DFT results

WC predicts that Ag2CoAl (space group P4/mmm) (at 6 GPa) has a mean magnitude of the group velocity on the Fermi surface of 3.192 10⁵ m/s. PBE+U predicts that Rb4MnNi3F12 (space group R-3m) has a net spin moment of 0.05 Bohr magnetons per atom. PBE+D3(BJ) gives monoclinic WMo3S8 (space group Cm) (+1.5% uniaxial deformation along [001]) a mean atomic volume of 17.4 Å3/atom. PBEsol predicts that orthorhombic CuSbS2 (space group Pnma) (strained +1.8% in shear between [100] and [001]) has an average nearest-neighbor distance ⟨dNN⟩ of 2.321 Å, a d_min(S–first shell) of 2.256 Å and a maximum first-shell S–neighbour separation r_max of 2.484 Å. rigid-ion Morse (force field) gives monoclinic MgNiO2 (space group C2/m) ((001) plane strained biaxially by -0.75%) a mean atomic volume of 9.3 Å3/atom. PBEsol gives monoclinic Al4Te2SeS (space group Cm) a mass per unit volume of 4.131 g/cm3, an average nearest-neighbor distance ⟨dNN⟩ of 2.521 Å, an a of 11.03 Å, a cell length b of 6.212 Å, a unit cell dimension c of 7.772 Å and a ∠(a, c) of the conventional cell of 134.3 °. PBE gives rhombohedral Ti4VCN4 (space group R3m) (-1% uniaxial deformation along [0001]) a theoretical energy gap of 0.00 eV. PBEsol gives monoclinic TaNb3N4 (space group C2/m) (at 10 GPa) a mean atomic volume of 10.2 Å3/atom.